Simulation summary

ordered Hf0.5Zr0.25Ti0.25N(11-20) surface [R-3m, rhombohedral], 7.9 Å thick film | optPBE-vdW (remark: doubtful: it includes the strain energy of another functional's geometry) | specific surface energy: 2.84 J/m²
CaMnF6 [Fm-3m], (001) surface, 12.1 Å film | PBEsol+U (remark: doubtful: it includes the strain energy of another functional's geometry) | specific surface energy: 0.35 J/m²
KMnTe2 [I-4m2], (100) surface, 10.7 Å film | LDA (remark: doubtful: it includes the strain energy of another functional's geometry) | specific surface energy: 0.43 J/m²
Ta4W3Mo4(110) surface [C2/m, monoclinic], 8.9 Å thick film | PBEsol | specific surface energy: 3.29 J/m²